First-principles data

| Compound | Space group | System | Theory | Remark | Result |
|---|---|---|---|---|---|
| surface dissociation step AlH₃* + * → AlH₂* + H* on Al/Sc-terminated Al₃Sc(111) | - | - | harmonic transition-state theory on r2SCAN+rVV10//rev-vdW-DF2 | the same calculation in rev-vdW-DF2 missed its lab check on barriers | log10 of the forward rate constant in s⁻¹ at 200 °C 13.0; log10 of the forward rate constant in s⁻¹ at 300 °C 13.0; log10 of the forward rate constant in s⁻¹ at 400 °C 13.0; log₁₀(k_−1/s⁻¹), reverse step, per site with θ = 1 for each reacting adsorbate, T = 300 °C 9.8; log10 of the reactive sticking probability at 300 °C 0.0 |
| Br-transfer step from adsorbed SiH₃Br to the Mo(110) surface, SiH₃Br* → SiH₃* + Br* | - | - | RPBE//rev-vdW-DF2 | not checked against measurements | reaction energy with each species adsorbed separately -0.95 eV |
| the Ta-terminated rock-salt TaN(111) / L12 Al3Sc(111) junction | - | listed from the bottom up, matched at 13:4 surface cells, strained by up to 1.6%, each crystal's close-packed rows turned from the last one's by 14° | GGA-PBEsol | the same calculation in r2SCAN missed its lab check; an idealized interface | work of adhesion Wad of the TaN (lower)/Al₃Sc (upper) interface 3.69 J/m² |
| CHCN adsorbed on Ni(111) | - | - | r2SCAN+rVV10//rev-vdW-DF2 | the same calculation in rev-vdW-DF2 missed its lab check | formation energy relative to CH₄(g), NH₃(g) and H₂(g) 3.74 eV |
| MoSi₂(101̄1) surface reaction SiF₃I* → SiF₂I* + F* (hexagonal crystal structure, Si-terminated slab) | - | - | rev-vdW-DF2 | not checked against measurements | reaction energy with each species adsorbed separately -0.64 eV |
| Ta (elemental tantalum) | No. 229 | aluminum atoms randomly occupying tantalum lattice sites, defect-to-lattice-site ratio 6.0:100 | GGA-PBEsol | - | r.m.s. atomic displacement √⟨u²⟩ relative to the lattice sites 0.04 Å; largest principal strain against the perfect crystal at equal volume (in any cell, uncertain by up to 2 points) 0.5 % |
| Zr-doped polar orthorhombic HfO₂ (Pca2₁) with Zr on 50% of cation sites | - | cell relaxed to zero stress, single Hf₁₆Zr₁₆O₆₄ SQS, all units switched together via the tetragonal structure | GGA-PBEsol | the same calculation in r2SCAN+rVV10 missed its lab check; real films switch at far lower fields | intrinsic switching field from the maximum slope of the energy path, forward 14.3 MV/cm; intrinsic Ec from the steepest slope of the path (backward) 14.3 MV/cm |
| Ru (elemental ruthenium) | No. 194 | suspended 0.99 nm diameter [0001]-oriented nanowire, 24 atoms in one repeat length | r²SCAN | magnetic here, unlike the bulk, perhaps spuriously | average change in bond distances from the unrelaxed bulk cut to the optimized geometry -1.7 %; maximum wire width measured from nucleus to nucleus 8.0 Å |